Calculated properties

AgNiF6 (P-1) by r2SCAN+U => crystal density 4.85 g cm⁻³, energy above the lowest-energy combination of other phases 27 meV per atom
Gd2ScH3S3 (No. 189) by DFT-r2SCAN => crystal density 5.79 g cm⁻³, cohesive energy of the solid 4.76 eV per atom